Calculated properties

HfPdGe (P6̄2m) by DFT (r2SCAN) -> mean atomic volume 17 Å³ per atom
Li₂SiAs₂ (I4̄2d) by hybrid DFT (HSE06) -> calculated minimum vertical gap between the valence and conduction bands 1.91 eV